Calculated properties

electron-induced heterolysis Si(OH)3 → Si(OH)2⁺ + OH⁻ in the gas phase by PBE0-D3(BJ)//ωB97X-D3(BJ) (remark: not checked against measurements) -> minimum energy thermochemically required for the reaction at 0 K 10.80 eV
TiO2 (anatase, 8 f.u. cell, 1 Sn in place of Ti), biaxially strained (101) film, ε = 0%, space group P-42m by DFT-PBEsol (remark: not checked against measurements) -> energy of the strained cell relative to the stress-free cell 0.0 meV per formula unit, ½(σ11 + σ22) in the film plane (positive when tensile) 0.0 GPa
α-cristobalite SiO2(101) with 4.9 single silanols per nm², band of the Si-O stretch of OH bonded to Si (mixed with the motion of the slab's own bonds; bend of OH bonded to Si; one mode per cell) at the reacting site before the step O-HfCl3* + H2S → O-HfCl2(SH)* + HCl (earlier: HfCl4 binds at O-H and loses Cl as HCl), 1.6 nm² cell by rev-vdW-DF2 (remark: such values missed their lab check in r2SCAN+rVV10) -> band position (harmonic approximation) 946 cm^-1
ferroelectric LiNbO3 [R3c], Ru-for-Nb substitution by DD-RSH-CAM -> ZPL for capture of a valence-band hole (initial charge state -1) 3.48 eV, Franck–Condon shift for hole capture at charge -1 0.98 eV, mean phonon energy ħω for hole capture at q = -1 85 meV, lower-bound Huang-Rhys factor for capture of a hole by the defect with charge -1 11.5, classical hole capture barrier from the configuration coordinate diagram (initial charge -1) 1.60 eV, PL band maximum ħω_max for radiative capture of a VBM hole in charge state -1 2.50 eV
bare Mo(110), reaction MoCl5 → MoCl5* (between the inhibitors) at a full inhibitor layer of butanal (bound by butanal → C4H7O* + ½ H2; 5.9 per nm²), less one molecule per cell,, 1.54 nm² cell, gas at 10 Pa by transition-state theory on r2SCAN+rVV10 (remark: not checked against measurements; each molecule is taken to wait as the bound ion; from a constrained structure, not a true saddle; other bonds change too; the adsorbed precursor is ionized, so this holds only at about one per cell; the inhibitors move aside, over an unknown barrier; the product can fall back, so it assumes a further step that takes 1 s; the top may be a constrained point on the way into the layer; with estimated vibrations) -> common logarithm of the net per-site reaction rate in s⁻¹ at 250 °C, competition from other reactions ignored -1.4, common logarithm of the net per-site reaction rate in s⁻¹ at 400 °C, competition from other reactions ignored -1.7, common logarithm of the net per-site reaction rate in s⁻¹ at 550 °C, competition from other reactions ignored -3.8
clean Cu(111) surface, reaction Hf(NEtMe)4 → C12H31HfN4* + H* (by C-H scission; Hf(NEtMe)4 = tetrakis(ethylmethylamido)hafnium) at a full inhibitor layer of 3-hexyne (bound by hexyne → C6H9* + ½ H2; 2.7 per nm²), 1.48 nm² supercell, gas pressure 10 Pa by transition-state theory on optB88-vdW//r2SCAN+rVV10 (remark: not checked against measurements; a product has no bond to the surface, and might desorb; an unconfirmed saddle; the inhibitors move aside, over an unknown barrier; with estimated vibrations) -> log kb (base 10, backward reaction, s⁻¹) at 250 °C 11.0
a (100) superlattice of rutile TiO2 and GeO2, 3 and 1 cation planes in turn, stress-free, space group P2/m, the ideal rutile cell's axes, single domain at 0 K and fixed strain by r2SCAN+rVV10 with PBEsol's Born charges and ε∞ (remark: this method missed its lab check; undoped rutile TiO2 comes out much too soft) -> mean static relative permittivity 105, cross-plane static dielectric constant κ 50.4, static relative permittivity along the a axis 50.4, static permittivity in the b direction 62.3, total (ionic + electronic) dielectric constant in the c direction 202
4H-SiC(0001) with single-bilayer steps and hydrogen passivation everywhere but the reaction site, reaction SiH2Cl* + H* → SiH2* + HCl(g) (elimination from an adsorbed fragment; the group's Cl leaves with the other site's H) at an atom of a step's edge and the lower terrace's nearest (C-SiH2Cl and Si-H), A = 2.62 nm² per surface cell by transition-state theory on ωB97M-V//r2SCAN+rVV10 with a CCSD(T) cluster correction (remark: not checked against measurements; the reference surface relaxed to a lower form) -> log10(k/s⁻¹) at 1100 °C 3.8, log10(k/s⁻¹) at 1350 °C 5.4, log10(k/s⁻¹) at 1600 °C 6.5
missing O atom near the interface of amorphous HfO2 with amorphous In3GaZn2O8, depth in a-In3GaZn2O8 = 2.9 Å, relative to interface 1 by DFT-r2SCAN (remark: one site in one model; shallow levels aren't counted; includes a wider rearrangement of the stack; a lower structure may be missing) -> lowest-formation-energy charge state across the whole amorphous In3GaZn2O8 band gap 2 e
InGaZnO4 [P2/m], interstitial F, with its cations ordered, in its lowest form at each charge by DFT-HSE06 (remark: the supercell may bias an open shell's anisotropy; not checked against measurements) -> (0/-1) charge transition level above the VBM at -1.5% hydrostatic volume change 0.879 eV, (0/-1) charge transition level above the VBM at +1.5% hydrostatic volume change 1.013 eV, defect level E(0/-1) − Ev, (001) biaxial strain of -2% 0.968 eV, defect level E(0/-1) − Ev, (001) biaxial strain of +2% 0.864 eV, (0/-1) charge transition level above the VBM at -1% strain under uniaxial stress along [100] 0.948 eV, (0/-1) charge transition level above the VBM at +1% strain under uniaxial stress along [100] 0.948 eV
HF-induced Si–C bond rupture in Si(OH)3-CH(SiH3)2 (a molecular model of SiC or SiCO) in aqueous media, explicit solvation by 3 further H2O, 1 mol dm⁻³ etchant, by an associative mechanism by ωB97M-V/C-PCM//B3LYP-D4 (remark: this method missed its lab check) -> Gibbs free energy barrier at 25 °C (largest rise from the reactants or any preceding minimum) 145.3 kJ mol⁻¹, log10(k_Eyring/s⁻¹) per bond at 25 °C with 1 mol/L etchant -12.7
gaseous ZrF(NH2)⁺, doublet, cation of: amidofluorozirconium by ωB97X-D3(BJ) -> Hirshfeld charge of the zirconium atom 1.20 e, Hirshfeld charge of the fluorine atom -0.20 e, Hirshfeld charge on the NH2 ligand 0.00 e, Hirshfeld spin population on the Zr atom 0.99, Hirshfeld spin population on the F atom 0.01, Hirshfeld spin density on the amido ligand 0.01
α-PbO2-type TiO2, stress-free by DFT-PBEsol (remark: the same calculation in r2SCAN+rVV10 missed its lab check; these methods wrongly put other TiO2 phases below rutile; the α-PbO2-type cell's phonons weren't tested) -> energy difference ΔE relative to the rutile structure -22.4 meV per formula unit
pristine (0001) facet of hexagonal-phase La2O3, surface O atom (bonded to 3 La; level with the surface's top heavy atom; one of 9 alike) by PBEsol ΔSCF on r2SCAN+rVV10 geometries (remark: its lab check passed, but had no case like this; a little less sure, as it converged slowly) -> O 1s core ionization energy (vacuum-level reference, calibrated using one measured peak) 533.37 eV
rock-salt PZr by RPBE (remark: not checked against measurements) -> spin-summed Fermi surface area 31.6 Å⁻², average carrier speed at the Fermi level 8.10 ×10⁵ m/s, g(EF), electronic density of states per atom at the Fermi level 0.486 states/(eV atom)
gaseous Ni(MeCp)2, name: bis(methylcyclopentadienyl)nickel by r2SCAN-D4//ωB97X-D3(BJ) (remark: not checked against measurements; the double hybrid and the other functionals disagree) -> vertical electron detachment energy of the anion 1.22 eV
CNH on the mixed cobalt/silicon-terminated CoSi (100) surface by rev-vdW-DF2 -> closest C(ads)–Co(surf) contact 1.76 Å, d_C–N of the adsorbed species 1.19 Å, d_N–H of the adsorbed species 1.01 Å
an isolated pair of neutral H and Sb atoms, lowest electronic state found, relative to the separate atoms by scalar-relativistic r2SCAN (remark: not checked against measurements) -> V(r = 0.25 Å) 675.3 eV, V(r = 0.3 Å) 456.5 eV, V(r = 0.35 Å) 316.0 eV, V(r = 0.4 Å) 223.8 eV, V(r = 0.45 Å) 162.5 eV, V(r = 0.5 Å) 120.8 eV
Al3Zr4 [P6/mmm], Al vacancy defect by r2SCAN + dilute-defect thermodynamics (remark: this method missed its lab check on diffusion in compounds; uses lower magnetic states in which it wasn't relaxed) -> apparent defect formation energy at 300 °C, stoichiometric composition 2.11 eV, effective defect formation energy E_f,eff from the local Arrhenius slope of concentration at 300 °C, off-stoichiometric with 0.2 at.% excess Al 3.02 eV, effective defect formation energy E_f,eff from the local Arrhenius slope of concentration at 300 °C, off-stoichiometric with 0.2 at.% excess Zr 1.20 eV
Ge in place of one Si atom in the top plane of the Si/Ti-terminated C54-TiSi2(131) surface, shortest axis a, longest axis c by rev-vdW-DF2 -> height of Ge relative to the top atomic plane of the clean surface 0.19 Å, off-site relaxation distance of germanium 0.20 Å, distance from the germanium atom to its nearest titanium neighbor 2.56 Å, distance from the germanium atom to its nearest silicon neighbor 2.67 Å, q_Bader(Ge) -0.61 e, maximum host-atom displacement 0.08 Å
a-In–Ga–Zn–O with cation ratio In:Ga:Zn = 1:1:4, O atom (bonded to 2 In and 2 Zn at 2.02 to 2.26 Å), defect-free, melt-quenched sample 1 by r2SCAN with semicore states (remark: such values missed their lab check; a learned potential made the glass) -> C_Q(¹⁷O) 4.10 MHz
amorphous Al2O3 with 7.2 OH per nm², reaction O-H* + Ru(cymene)(chd) → O-Ru(chd)(cymene·H)* (Ru(cymene)(chd) = (1,3-cyclohexadiene)(p-cymene)ruthenium), 1.11 nm² cell by HSE06-D3(BJ)//r2SCAN+rVV10 (remark: not checked against measurements; one patch of a glass that a learned potential made; the slab has a lower form) -> ΔEr for forming the adsorbed products from the non-interacting reactants 0.03 eV
gaseous SnBrI2, name: bromodiiodotin by ωB97X-D3(BJ) -> R_Sn–Br 2.468 Å, distance from central Sn to ligand I 2.646 Å, Br-Sn-I bond angle (min.) 107 deg, θ_max(Br–Sn–I) 108 deg, I–Sn–I interatomic angle 110 deg
a-In–Ga–Zn–O with cation ratio In:Ga:Zn = 4:2:3, In atom (bonded to 5 O; to 6 O without the defect; 2.98 Å from the defect) at interstitial H (charge -1; as a hydroxyl; nearest metals Zn at 2.3 Å, Zn at 2.5 Å, Zn at 2.7 Å, In at 2.7 Å and In at 2.8 Å) by DFT-r2SCAN (remark: not checked against measurements; a learned potential made the glass; it may ionize in a larger cell; metals trap two of the electrons, and in HSE06 such forms are almost never as stable as charge +1; without the cell's charged background, about 0.2 eV higher per unit of positive charge; with the core hole its sign may differ) -> initial-state contribution to the In 1s binding energy shift from the average over In atoms in the defect-free film 0.42 eV, initial-state ΔBE(In 1s) vs. the same atom without the defect 0.04 eV
Zr-site La in the TiN(111)/o-phase Hf0.5Zr0.5O2/TiN(111) capacitor enriched in O by 5.6 atoms/nm², defect density 6.3×10¹³ cm⁻², site with O coordination number 7 in orthorhombic-phase Hf0.5Zr0.5O2, 5.2 Å from the outer plane of the electrode at interface 1 by DFT-HSE06 (remark: one site in one model; run without spin) -> charge state of the defect when the electrode sets the Fermi level -1 e, electrons donated by the defect to the electrode (Bader) -0.45, length of the shortest bond formed by the La atom, with O 2.3 Å, Bader charge of the La atom 2.12 e
gas-phase dissociative ionization e⁻ + WCp2H → WCpH + Cp⁺ + 2 e⁻ by B2GP-PLYP-D3(BJ)//ωB97X-D3(BJ) (remark: not checked against measurements) -> minimum energy thermochemically required for the reaction at 0 K 13.82 eV
surface reaction (CH3)3CN_ad → CH3C(CH2)(CH3)N_ad + H_ad on Si-terminated MoSi2(112) (tetragonal phase) in the presence of 7.3 coadsorbed N per nm², in-plane cell area 1.24 nm² by optB88-vdW//rev-vdW-DF2 (remark: the same calculation in rev-vdW-DF2 missed its lab check on clean surfaces' barriers; the surface itself rearranges; the layer rearranges into a higher form than its reference, and a lower one may exist; the layer has a lower arrangement that the search missed; may include a further rebuilding of the surface) -> Ea,rev (from separately adsorbed products) 2.60 eV
polar orthorhombic (Pca21) ZrO2 with Al on 3.12% of the cation sites, Gd on 3.12% of the cation sites and compensating vacancies on 1.56% of the O sites, stress-free, one quasi-random Zr30AlGdO63 cell, uniform polarization reversal with oxygen crossing the cation planes, through Pbcm by DFT-PBEsol (remark: not checked against measurements) -> switching barrier Eb 118.6 meV per formula unit, end-point energy difference of the switching path (final minus initial) at fixed dopant arrangement -0.3 meV per formula unit, c-axis spontaneous polarization, half the polarization change on switching 69.6 μC/cm2
SiHI2 adsorbed on Si-terminated CoSi2(111) precovered with 4.0 (Cp) per nm², in-plane cell area 1.49 nm² by rev-vdW-DF2 (remark: the layer rearranges into a higher form than its reference, and a lower one may exist) -> q_ads (Bader) -0.25 e, work-function difference between the surface with and without the adsorbate 0.52 eV, maximum harmonic vibrational wavenumber of the adsorbate 2122 cm^-1
gas-phase reaction MoCl → Mo + Cl by a collision-limit estimate on ωB97M-V//PBE0-D3(BJ) (remark: not checked against measurements) -> log10 of the upper-bound first-order rate constant (s⁻¹) in the high-pressure limit at 200 °C -27.0, log10 of the upper-bound first-order rate constant (s⁻¹) in the high-pressure limit at 300 °C -19.8, log10 of the upper-bound first-order rate constant (s⁻¹) in the high-pressure limit at 400 °C -14.7
pyridine adsorbed on Si(110), with one H on each top Si atom, undissociated, 0.80 molecules/nm² by r2SCAN+rVV10 (remark: not checked against measurements) -> adsorption energy (negative if bound) -0.36 eV
Si0.5Ge0.5(100)-(2×1), with one Cl on each dimer atom, Ge2H6 adsorbed, 1.22 nm² cell by r2SCAN+rVV10 (remark: a lower, reacted state exists; one random arrangement of the alloy) -> shortest germanium–chlorine distance, from the molecule to the surface 3.66 Å